Relaxed structures from a DFT study of Be on In's site next to O on P's site in InP (F-43m)

They can include metastable forms, forms that only their symmetry keeps from distorting, and reference structures, such as a clean host or a free molecule. Many lattices were held, and may come from another functional. Learned potentials proposed many of the starting structures, and made any amorphous part.

A supercell with the defect (1 Be, 31 In, 1 O and 31 P atoms, charge +2), relaxed in r2SCAN:
64
Lattice="0 0 11.8134 0 11.8135 0 -11.8135 0 0" pbc="T T T"
In -5.954 0.005 0.009
In -2.999 2.868 0.03
In -8.828 8.806 0.027
Be -11.308 5.771 0.136
In -3.252 9.159 0.32
O -0.896 5.419 0.489
P -10.342 7.274 1.349
P -4.459 1.422 1.508
P -10.32 1.488 1.468
P -7.35 4.415 1.492
P -1.61 4.407 1.5
P -4.453 7.341 1.52
P -7.396 10.327 1.481
P -1.411 10.342 1.505
In -11.794 2.988 2.919
In -8.854 5.909 2.914
In -11.757 8.747 2.886
In -2.941 0.002 2.987
In -5.922 2.926 2.98
In -2.999 5.877 3.039
In -5.935 8.876 2.98
In -8.877 11.808 2.954
P -7.41 1.464 4.443
P -1.457 1.503 4.404
P -10.319 4.439 4.418
P -7.392 7.376 4.42
P -1.466 7.376 4.405
P -10.36 10.303 4.4
P -4.427 10.335 4.439
P -4.459 4.398 4.484
In -11.79 0.039 5.868
In -5.915 0.008 5.9
In -2.941 2.919 5.904
In -8.878 2.953 5.912
In -11.812 5.914 5.861
In -5.954 5.897 5.902
In -8.844 8.873 5.871
In -2.926 8.854 5.856
P -10.36 1.507 7.417
P -4.427 1.469 7.385
P -7.397 4.426 7.394
P -1.411 4.401 7.378
P -10.291 7.331 7.37
P -4.437 7.423 7.357
P -7.391 10.344 7.376
P -1.5 10.364 7.356
In -3.253 5.586 8.561
In -11.48 9.169 8.551
In -8.844 0.036 8.847
In -5.936 2.927 8.844
In -2.926 0.05 8.866
In -8.829 5.88 8.915
In -5.933 8.87 8.85
In -11.757 3.021 8.973
P -7.394 1.487 10.345
P -1.466 1.501 10.344
P -7.355 7.394 10.327
P -4.436 10.363 10.297
P -4.454 4.386 10.379
P -10.343 4.557 10.447
P -10.291 10.351 10.39
In -11.812 0.046 11.806
In -8.856 2.992 11.812
In -5.94 5.911 11.81

A supercell with the defect (1 Be, 31 In, 1 O and 31 P atoms, charge +2), relaxed in HSE06:
64
Lattice="0 0 11.8134 0 11.8135 0 -11.8135 0 0" pbc="T T T"
In -5.954 0.008 0.008
In -2.999 2.871 0.03
In -8.828 8.809 0.023
Be -11.296 5.766 0.141
In -3.263 9.168 0.335
O -0.875 5.404 0.503
P -10.336 7.278 1.351
P -4.458 1.423 1.508
P -10.322 1.489 1.468
P -7.352 4.414 1.492
P -1.606 4.402 1.505
P -4.461 7.342 1.522
P -7.397 10.329 1.479
P -1.412 10.343 1.508
In -11.796 2.982 2.925
In -8.855 5.908 2.915
In -11.756 8.747 2.888
In -2.941 0.002 2.99
In -5.921 2.926 2.981
In -2.999 5.877 3.036
In -5.94 8.877 2.981
In -8.877 11.809 2.953
P -7.41 1.464 4.443
P -1.458 1.499 4.408
P -10.322 4.438 4.418
P -7.394 7.375 4.419
P -1.467 7.376 4.404
P -10.358 10.304 4.4
P -4.428 10.334 4.438
P -4.458 4.398 4.483
In -11.789 0.039 5.868
In -5.915 0.007 5.9
In -2.94 2.918 5.905
In -8.877 2.954 5.911
In -5.954 5.898 5.898
In 0 5.914 5.861
In -8.841 8.873 5.868
In -2.926 8.851 5.856
P -10.359 1.508 7.416
P -4.428 1.469 7.386
P -7.397 4.427 7.391
P -1.413 4.4 7.378
P -10.291 7.335 7.365
P -4.438 7.42 7.356
P -7.389 10.344 7.377
P -1.501 10.367 7.353
In -11.472 9.182 8.538
In -3.262 5.575 8.554
In -8.842 0.039 8.847
In -5.939 2.926 8.844
In -2.926 0.051 8.869
In -8.828 5.883 8.911
In -5.932 8.869 8.852
In -11.756 3.02 8.973
P -7.394 1.488 10.345
P -1.467 1.503 10.345
P -7.356 7.395 10.325
P -4.437 10.364 10.301
P -4.46 4.385 10.378
P -10.336 4.556 10.443
P -10.291 10.355 10.385
In 0 0.046 11.806
In -8.855 2.991 11.812
In -5.944 5.911 11.809

A supercell with the defect (1 Be, 31 In, 1 O and 31 P atoms, charge +2), relaxed in PBEsol:
64
Lattice="0 0 11.8134 0 11.8135 0 -11.8135 0 0" pbc="T T T"
In -5.954 0.007 0.007
In -3.004 2.864 0.032
In -8.822 8.814 0.026
Be -11.276 5.762 0.145
In -3.272 9.176 0.335
O -0.854 5.382 0.524
P -10.333 7.284 1.35
P -4.464 1.422 1.512
P -10.323 1.492 1.466
P -7.355 4.416 1.491
P -1.612 4.384 1.522
P -4.46 7.339 1.528
P -7.397 10.334 1.482
P -1.411 10.346 1.512
In -11.799 2.97 2.936
In -8.855 5.914 2.914
In -11.756 8.749 2.887
In -8.88 0.002 2.951
In -2.945 0 2.989
In -5.927 2.927 2.98
In -3.001 5.873 3.044
In -5.939 8.878 2.979
P -7.412 1.465 4.443
P -1.464 1.492 4.414
P -10.322 4.44 4.414
P -7.394 7.377 4.419
P -1.465 7.376 4.402
P -10.359 10.308 4.396
P -4.431 10.335 4.44
P -4.464 4.395 4.485
In -11.789 0.034 5.873
In -5.917 0.008 5.899
In -2.944 2.917 5.907
In -8.88 2.956 5.906
In -11.812 5.915 5.861
In -5.954 5.899 5.9
In -8.844 8.876 5.866
In -2.924 8.854 5.853
P -4.442 7.426 7.347
P -10.36 1.511 7.412
P -4.432 1.468 7.386
P -7.396 4.425 7.386
P -1.41 4.395 7.373
P -10.282 7.329 7.362
P -7.393 10.346 7.374
P -1.501 10.366 7.354
In -3.272 5.57 8.543
In -11.461 9.183 8.536
In -8.844 0.041 8.844
In -5.94 2.928 8.843
In -5.932 8.873 8.847
In -2.924 0.054 8.866
In -8.819 5.881 8.909
In -11.755 3.02 8.972
P -7.394 1.488 10.344
P -1.466 1.505 10.344
P -7.353 7.398 10.324
P -4.441 10.372 10.294
P -4.462 4.38 10.381
P -10.333 4.557 10.437
P -10.283 10.359 10.39
In 0 0.046 11.805
In -8.855 2.993 11.807
In -5.944 5.912 11.809

A supercell with the defect (1 Be, 31 In, 1 O and 31 P atoms, charge +2), relaxed in RPBE:
64
Lattice="0 0 11.8134 0 11.8135 0 -11.8135 0 0" pbc="T T T"
In -3.002 2.856 0.033
In -8.831 8.795 0.032
In -5.948 11.806 0.005
Be -11.34 5.794 0.113
In -3.218 9.117 0.295
O -0.976 5.498 0.409
P -10.358 7.255 1.337
P -4.459 1.411 1.514
P -10.316 1.49 1.464
P -7.347 4.412 1.496
P -1.62 4.442 1.465
P -4.452 7.332 1.523
P -7.401 10.324 1.481
P -1.4 10.331 1.501
In -11.787 3.018 2.889
In -8.853 5.913 2.912
In -11.752 8.739 2.883
In -5.918 2.923 2.985
In -5.931 8.877 2.976
In -8.881 11.807 2.955
In -2.928 11.807 2.985
In -3.002 5.874 3.05
P -7.413 1.462 4.445
P -1.447 1.522 4.385
P -10.316 4.443 4.417
P -7.391 7.378 4.423
P -1.464 7.376 4.407
P -10.363 10.299 4.4
P -4.424 10.336 4.439
P -4.459 4.393 4.496
In -11.792 0.044 5.863
In -5.914 0.008 5.899
In -2.928 2.921 5.913
In -8.881 2.952 5.914
In -11.809 5.915 5.863
In -5.949 5.902 5.914
In -8.852 8.871 5.878
In -2.926 8.853 5.858
P -10.363 1.507 7.421
P -4.424 1.468 7.385
P -7.401 4.426 7.397
P -1.4 4.405 7.389
P -10.294 7.322 7.381
P -4.425 7.426 7.369
P -7.393 10.344 7.376
P -1.503 10.365 7.354
In -3.219 5.61 8.602
In -11.512 9.143 8.577
In -8.852 0.028 8.85
In -5.931 2.93 8.843
In -5.932 8.873 8.848
In -2.924 0.048 8.866
In -8.831 5.875 8.926
In -11.752 3.024 8.982
P -7.391 1.483 10.343
P -1.464 1.499 10.344
P -7.352 7.394 10.326
P -4.424 10.351 10.294
P -4.452 4.383 10.389
P -10.294 10.339 10.398
P -10.358 4.57 10.465
In -11.809 0.044 11.806
In -8.852 2.995 11.808
In -5.941 5.909 11.811
